Simulation summary

DD-PBE0 on HSE06 geometries predicts that a Ca-on-Zr substitution adjacent to a Cl-on-O substitution in m-ZrO$_2$ (charge -2, spin 1/2, on the O site with 3 Zr at a mean 2.09 Å, about C1 symmetry, nucleus: O with 4 Zr at 2.16 to 2.29 Å, 3.75 Å from the atom with the most spin) has an isotropic ¹⁷O hyperfine constant A$_{iso}$ of -0.76 MHz, a ¹⁷O anisotropic HFCC A$_{aniso}$ (A∥ = A$_{iso}$ + 2A_aniso) of -2.45 MHz, a C$_Q$(¹⁷O) of -0.48 MHz and a Voronoi atomic spin population ρ of 0.024 electrons.
DD-PBE0 on HSE06 geometries gives a Lu-on-Hf substitution adjacent to a W-on-Hf substitution in monoclinic HfO$_2$ (charge 0, spin 1/2, about C1 symmetry, nucleus: O with 1 W at 1.96 Å, 1 Hf at 2.04 Å and 1 Lu at 2.17 Å, 1.96 Å from the atom with the most spin) an isotropic ¹⁷O hyperfine constant A$_{iso}$ of 1.51 MHz, a ¹⁷O anisotropic HFCC A$_{aniso}$ (A∥ = A$_{iso}$ + 2A_aniso) of -4.32 MHz, a C$_Q$(¹⁷O) of -2.96 MHz and a Voronoi atomic spin population ρ of 0.028 electrons.
PBEsol on HSE06 geometries predicts that a Mg-on-Al substitution adjacent to interstitial Cu in sapphire (Al$_2$O$_3$) (charge +1, spin 1/2, about C1 symmetry, nucleus: O with 4 Al at 1.90 to 2.08 Å and 1 Cu at 2.09 Å, 2.09 Å from the atom with the most spin) has an isotropic ¹⁷O hyperfine constant A$_{iso}$ of 3.11 MHz, a ¹⁷O anisotropic HFCC A$_{aniso}$ (A∥ = A$_{iso}$ + 2A_aniso) of -0.60 MHz, a C$_Q$(¹⁷O) of 1.94 MHz and a Voronoi atomic spin population ρ of -0.003 electrons.
r2SCAN on HSE06 geometries predicts that a F-on-O substitution adjacent to an Y-on-Zr substitution in ordered Hf$_{0.5}$Zr$_{0.5}$O$_2$ in Pc (polar orthorhombic phase, Hf and Zr in alternate (001) planes, charge +1, spin 1/2, on the O site with 1 Hf and 2 Zr at a mean 2.11 Å, about C1 symmetry, nucleus: O with 2 Hf at 2.12 to 2.17 Å, 1 Y at 2.37 Å and 1 O at 2.39 Å, with the most spin) (remark: a lower, rearranged state exists; in a test radical the isotropic part was over 25% off the all-electron value) has an isotropic ¹⁷O hyperfine constant A$_{iso}$ of -78.8 MHz and a ¹⁷O anisotropic HFCC A$_{aniso}$ (A∥ = A$_{iso}$ + 2A_aniso) of -90.6 MHz.